Simulation summary

compound  space group  system  method  remark  result
monoclinic Ti3HfSi4  Pm, no. 6  -  rev-vdW-DF2  -  density of states N(E) averaged over approximately E_F ± 0.4 eV 0.376 states/eV per atom
Y-123 (Cu3Ba2YO7)  -  oxygen-site nitrogen (NO) (site 2 of 4), 7.14% N-doped  GGA-PBEsol  doubtful: the average over energy may be far from the value at the Fermi level itself, and can even change the other way  density of states N(E) averaged over approximately E_F ± 0.4 eV 0.441 states/eV per atom
monoclinic Nb2Hf2CN3  Pm, no. 6  biaxial ε_∥ = -0.75% in (001) ({0001} in hexagonal indices)  GGA-PBEsol  -  density of states N(E) averaged over approximately E_F ± 0.4 eV 0.306 states/eV per atom
rhombohedral NiSe  -  neutral selenium-site vacancy (VSe), 30-atom host supercell  GGA-PBEsol  -  density of states N(E) averaged over approximately E_F ± 0.4 eV 0.592 states/eV per atom
trigonal SnGe7C4  P3m1, no. 156  -  GFN1-xTB (tight binding)  -  density of states N(E) averaged over approximately E_F ± 0.4 eV 0.104 states/eV per atom
monoclinic Ir3RuO8  C2/m, no. 12  oxygen-site nitrogen (NO) (site 3 of 3), 12.5% N-doped  DFT-LDA  -  density of states N(E) averaged over approximately E_F ± 0.4 eV 0.424 states/eV per atom
tetragonal GaZr2  I4/mcm, no. 140  -  r²SCAN  -  density of states N(E) averaged over approximately E_F ± 0.4 eV 0.923 states/eV per atom
monoclinic In2VMn3B4  Cm, no. 8  -  DFT-LDA  -  density of states N(E) averaged over approximately E_F ± 0.4 eV 0.746 states/eV per atom; spin polarization ratio near the Fermi energy -0.33 %; highest spin magnetic moment among all atomic sites 0.534 Bohr magnetons
tetragonal Al4CuPt  I422, no. 97  -  WC  -  density of states N(E) averaged over approximately E_F ± 0.4 eV 0.366 states/eV per atom
CaF2-type NiSi2  -  nickel-site platinum (PtNi), site fraction 1/8  DFT-LDA  -  density of states N(E) averaged over approximately E_F ± 0.4 eV 0.282 states/eV per atom
WMo2Pt6  C2/m  neutral Pt vacancy (next to 5 Mo and 7 Pt), 27-atom cell  GGA-PBEsol  -  density of states N(E) averaged over approximately E_F ± 0.4 eV 0.593 states/eV per atom
trigonal Mo3TiC2N2  P-3m1, no. 164  carbon-site sulfur (SC), site fraction 1/8  GGA-PBEsol  -  density of states N(E) averaged over approximately E_F ± 0.4 eV 0.353 states/eV per atom
monoclinic WNb3S3Se4Te  Cm, no. 8  -  r²SCAN+D3(BJ)  -  density of states N(E) averaged over approximately E_F ± 0.4 eV 0.521 states/eV per atom; energy of mixing ΔE_mix (reference states: W4S3Se4Te and Nb4S3Se4Te, both in space group Cm) -2.296 meV/atom
trigonal PdTeSe  P3m1, no. 156  -  r²SCAN  -  density of states N(E) averaged over approximately E_F ± 0.4 eV 0.398 states/eV per atom
hexagonal WNbS2Se2  P-6m2, no. 187  neutral tungsten-site vacancy (VW), 24-atom host supercell  PBE+D3(BJ)  -  density of states N(E) averaged over approximately E_F ± 0.4 eV 0.733 states/eV per atom
rhombohedral SnAlLi5Ag  R3m, no. 160  neutral silver antisite on the tin site (AgSn), 32-atom host supercell  PW91  -  density of states N(E) averaged over approximately E_F ± 0.4 eV 0.339 states/eV per atom
NbMoS3Se  P3m1  -  optB88-vdW  doubtful  density of states N(E) averaged over approximately E_F ± 0.4 eV 0.376 states/eV per atom
trigonal Ga4N3As  P3m1, no. 156  -  GGA-PBEsol  -  density of states N(E) averaged over approximately E_F ± 0.4 eV 0.128 states/eV per atom
A15 AuZr3  -  neutral carbon interstitial defect (C_i), 32-atom host supercell  GGA-PBE  -  density of states N(E) averaged over approximately E_F ± 0.4 eV 0.966 states/eV per atom
trigonal Pt2SSe3  P3m1, no. 156  neutral selenium-site vacancy (VSe) (site 1 of 3), 24-atom host supercell  TPSS  -  density of states N(E) averaged over approximately E_F ± 0.4 eV 0.299 states/eV per atom
A15 IrTi3  Pm-3n, no. 223  titanium-site hafnium (HfTi), 4.17% Hf-doped  GGA-PBEsol  -  density of states N(E) averaged over approximately E_F ± 0.4 eV 1.264 states/eV per atom
Hf2TiC3  P-3m1  neutral Ti-on-Hf antisite, 24-atom cell  r²SCAN+rVV10  -  density of states N(E) averaged over approximately E_F ± 0.4 eV 0.131 states/eV per atom
trigonal SnGe4C  P3m1, no. 156  neutral germanium-site vacancy (VGe) (next to 4 Ge), 24-atom host supercell  GGA-PBE  -  density of states N(E) averaged over approximately E_F ± 0.4 eV 0.317 states/eV per atom
monoclinic Pt3ZrSi4  Pm, no. 6  at a (001) biaxial strain of -3%, indices referred to the ordered structure's axes  GGA-PBE  -  density of states N(E) averaged over approximately E_F ± 0.4 eV 0.468 states/eV per atom
cubic Ti3ZrN4  Pm-3m, no. 221  neutral titanium-site vacancy (VTi), 32-atom host supercell  LAK  -  density of states N(E) averaged over approximately E_F ± 0.4 eV 0.397 states/eV per atom
cubic PbIn3Pd12  Im-3m, no. 229  -  GGA-PBEsol  doubtful  density of states N(E) averaged over approximately E_F ± 0.4 eV 0.598 states/eV per atom
hexagonal SnNbS2  P63/mmc, no. 194  neutral tin-site vacancy (VSn), 32-atom host supercell  GGA-PBE  -  density of states N(E) averaged over approximately E_F ± 0.4 eV 0.421 states/eV per atom
rhombohedral Si7C4Ge3  R3m, no. 160  carbon-site phosphorus (PC) (site 4 of 4), 8.33% P-doped  GGA-PBE  -  density of states N(E) averaged over approximately E_F ± 0.4 eV 0.224 states/eV per atom
HfTi3N4  C2/m  -  GGA-PBE  -  density of states N(E) averaged over approximately E_F ± 0.4 eV 0.401 states/eV per atom
trigonal MoSi4C5  P3m1, no. 156  carbon-site nitrogen (NC) (site 5 of 5), 5% N-doped  GGA-PBEsol  -  density of states N(E) averaged over approximately E_F ± 0.4 eV 0.253 states/eV per atom
trigonal SnSiGe2  P3m1, no. 156  -  AM05  -  density of states N(E) averaged over approximately E_F ± 0.4 eV 0.113 states/eV per atom
monoclinic Ga2TaScSi2  C2, no. 5  -  GGA-PBEsol  -  density of states N(E) averaged over approximately E_F ± 0.4 eV 0.633 states/eV per atom